Calculated properties

We ran r²SCAN+D3(BJ) on a C_{N} center in a sheet of HfNAt (on 1 of 8 sublattice sites) (remark: doubtful) and found that its work function is 5.27 eV.
When a (001) film of Ir2In5 (about 11 Å thick, with Zn for the outermost In) is calculated with HSE06, the work function is 4.33 eV.
When the (001) surface of NbGa [I41/amd] (9.8 Å film) is calculated with r²SCAN+D3(BJ)-ATM (remark: doubtful), the work function is 4.05 eV.
We ran r²SCAN on the (100) surface of YMnNiGe2 [I-4m2] (4.0 Å film) and found that its work function is 3.76 eV.
When the (100) surface plane of LaNiAs2 (lanthanum nickel arsenide) [P4/nmm] (4.0 Å thick film) is calculated with mBEEF, the work function is 4.42 eV.
We ran LDA on the (110) surface of CuAl4 [I4/mmm] (6.0 Å film) and found that its work function is 4.60 eV.
When the (110) surface of RuPdAs [F-43m] (8.1 Å film) is calculated with HSE06, the work function is 4.73 eV.
When the (100) surface plane of Ca2Pd2Ga intermetallic [C2/c] (4.8 Å thick film) is calculated with GGA-PBEsol, the work function is 2.99 eV.
We ran HSE06 on the (010) surface plane of IrPdSi2 (iridium palladium silicide) [Pmc21] (18.2 Å thick film) and found that its work function is 4.32 eV.
We ran BEEF-vdW on the (001) surface plane of Ti2NbSi6 (titanium niobium silicide) [C222] (13.1 Å thick film) and found that its work function is 4.06 eV.
When the (10-10) surface of ScAgSn [P63mc] (3.9 Å film) is calculated with TASK, the work function is 3.54 eV.
We ran LDA on the (101) surface plane of TaRu3Ge2 (tantalum ruthenium germanide) [P4/mmm] (11.4 Å thick film) and found that its work function is 4.84 eV.
We ran MS-PBEl on the (100) surface plane of YPd2Si2 (yttrium palladium silicide) [I4/mmm] (6.1 Å thick film) and found that its work function is 4.12 eV.
When the (100) surface plane of VGe2 (vanadium germanide) [I4/mmm] (4.9 Å thick film) is calculated with HSEsol, the work function is 4.75 eV.
We ran r²SCAN on the (101) surface of Pd3CuIn2 [P4/mmm] (9.2 Å film) and found that its work function is 4.27 eV.
We ran r²SCAN on a slab cut parallel to the (110) plane of TiMnRhGe (titanium manganese rhodium germanide) (thickness t ≈ 13 Å) (remark: doubtful) and found that its work function is 4.50 eV.